[r²SCAN+D3(BJ)] Be3Zn3S5Se in No. 156, +2% biaxial strain in the (0001) plane: relative permittivity εr (electronic contribution, averaged over directions) = 5.281, long-wavelength index of refraction (isotropic average) = 2.298, optical anisotropy Δn (ne − no) = 0.004
[r²SCAN+D3(BJ)] KNaTiF6 in No. 149, +1% biaxial strain in the (10-10) plane: relative permittivity εr (electronic contribution, averaged over directions) = 1.955, long-wavelength index of refraction (isotropic average) = 1.398